First-principles data

zincblende ZnSe (uniaxial ε_[110] = +1%, ε_⊥ = 0) was studied in Stillinger-Weber (force field), where its E_strain equals 0.729 meV atom⁻¹ and its applied uniaxial stress (σ > 0 for tension) equals 1.076 GPa.
Within mBEEF, Mo2Nb3N5 [P-6m2, hexagonal] is found to have a ΔE_f of -0.8 eV/atom.